BaGeSi (space group I4₁md, no. 109), spin-orbit: if heavy by linear response in r²SCAN => λ_e-ph 0.58
InBeHgAgTe₄ (space group I-4, no. 82) by r²SCAN => magnetization M 0.0 μ_B/atom
CaP₄ (space group P4₁2₁2, no. 92) by r²SCAN+rVV10 => calculated energy band gap 1.5 eV
InBe₂LiTe₄ (space group I-42m, no. 121) by HSE => calculated energy band gap 2.1 eV
ScAl2C2 (space group P-3m1), (01-12) surface by r²SCAN+D4 => workfunction 3.6 eV
CsGaOF2 (space group Pbcm) by HSE => formation enthalpy -2.5 eV per atom
Be2AlF7 (space group C2) by r²SCAN => shear modulus μ 49 GPa, elastic modulus (E) 121 GPa
PdSiSe₃ (space group C2/m, no. 12) by r²SCAN+rVV10 => mass density 5.17 g cm⁻³, energy relative to the most stable decomposition products -1 meV per atom, E_coh per atom 3.93 eV per atom
patronite VS4 (space group C2/c), (031) surface by r²SCAN => surface energy γ 0.0 J m⁻²
(1 0 2)-oriented chalcopyrite CdGeAs₂ surface by r²SCAN => surface energy γ 0.6 J m⁻²
Tl₂GeTe₃ (space group P2₁/c, no. 14), temperature: 600, bands: hse06, carriers: holes, doping: 19 by perturbation theory (r²SCAN) => clamped-ion permittivity ε_∞ used for AMSET transport calculations 15.7
FeMn₄As₄ (space group I4/m, no. 87), double counting: fixed, bands: r2scan, kelvin: 600, wavelength: 5000 by r²SCAN+DMFT at 600 K with no U on the anions and a fixed double counting => band gap in the paramagnetic state (DMFT optics) 0.0 eV, R(5000 nm) from DMFT 78 %, α_DMFT(λ = 5000 nm) 20.8 per μm, DMFT optical spectral weight below 0.5 eV relative to band theory 107 %, DMFT solar absorptance of a flat surface 45 %, DMFT luminous transmittance of a 10 nm thick metallic film 27 %
PdBaF₄ (space group I4/mcm, no. 140) by r²SCAN+rVV10 => formation enthalpy -2.8 eV per atom
(1 0 0)-oriented TiZnDy₂O₆ surface (space group Pm, no. 6) by r²SCAN => surface energy γ 0.8 J m⁻²
SrB2O4 (space group P63/mcm) by HSE => calculated energy band gap 5.8 eV
Ni3Si2 (space group Pmmn), (100) surface, no spin by r²SCAN => surface energy γ 1.8 J m⁻²
GeSbSe (space group Pnna, no. 52) by HSE06+D3 => calculated minimum direct band gap 1.55 eV, mass density 5.46 g cm⁻³, energy relative to the most stable decomposition products 54 meV per atom
SnGa₂CdP₄ (space group I-4, no. 82), temperature: 300, mass of: Sn, mass: 28.1 by Boltzmann equation in PET-MAD, on a structure that the potential relaxed and DFT didn't, with Sn's mass set to 28.1 => κ_C/(κ_P + κ_C) at T = 300 K (MLIP-based phonon BTE, mass substitution on one element) 0.37 %, relative contribution of four-phonon processes to the scattering of heat-carrying modes at 300 K, from the Boltzmann transport equation with a machine-learned potential and one element's atomic mass modified 12.8 %, phonon mean free path at 50% cumulative lattice thermal conductivity at 300 K (BTE, machine-learning potential, one element's mass changed) 379.9 nm, a-axis lattice thermal conductivity at 300 K (BTE, machine-learned potential, atomic mass of one element modified) 18.75 W m⁻¹ K⁻¹, κ_ph,b (300 K, BTE with an ML potential, modified mass for one atomic species) 18.75 W m⁻¹ K⁻¹, lattice thermal conductivity along the c axis at 300 K (BTE, machine-learning potential) with the atomic mass of one element changed 15.86 W m⁻¹ K⁻¹
(10-12)-oriented VYB₄ surface (space group P6/mmm, no. 191) by r²SCAN => surface energy γ 2.3 J m⁻²
MnCrSi₄ (space group P6₂22, no. 180) by r²SCAN => largest atomic magnetic moment 1.48 μ_B, magnetisation μ_0M 0.00 T, abs(P(E_F)) 0.00 %, FM stabilisation energy against the most favourable competing order -23 meV per magnetic atom
CoVSi (space group Pnma, no. 62) by r²SCAN => shear modulus μ 122 GPa, elastic modulus (E) 302 GPa
(1 0 0)-oriented Al₂InSb₃ surface (space group Cmc2₁, no. 36) by r²SCAN+rVV10 => surface energy γ 0.6 J m⁻²
Cu₂BaO₂ (space group I4₁/amd, no. 141) by r²SCAN+U => shear modulus μ 23 GPa, elastic modulus (E) 63 GPa
Ga2SiAs (space group P-4m2) by r²SCAN => RMS Fermi velocity v_F,rms 7.63 10⁵ m/s, plasma frequency for light polarized along a 4.96 eV, plasma frequency along the b axis 4.96 eV, Drude plasma frequency for E ∥ c 3.50 eV